Simulation summary

A surface Pd atom (bonded to 9 Pd, and to C and Mo of the adsorbate; 0.1 Å above the adsorbate-free surface's top heavy atom) beside intact adsorbed Mo(CO)6 on Pd(111) (clean surface) (adsorbed at an areal density of 0.95/nm²) was studied in PBEsol ΔSCF on r2SCAN+rVV10 geometries (remark: its lab check passed, but had no case like this; at best metastable, as a reacted form is lower), where its Pd 3d5/2 binding energy (referenced to the Fermi level, calibrated to one measured line) equals 335.68 eV and its ΔBE(Pd 3d5/2) vs. the substrate peak equals 0.60 eV.